| Compound | Case | Functional | Remark | Energy relative to the average O site (charge +1) [eV] |
|---|---|---|---|---|
| H_i in a-In-Hf-Zn-O (In:Hf:Zn = 3:1:2) | averaged over O sites coordinated by 3 In | r2SCAN meta-GGA | a learned potential made the glass; not checked against measurements | -0.30 |
| H interstitial in an amorphous In-Hf mixed oxide (In:Hf = 5:1 by moles of metal) | averaged over O sites coordinated by 4 In | r2SCAN meta-GGA | a learned potential made the glass; not checked against measurements | 0.09 |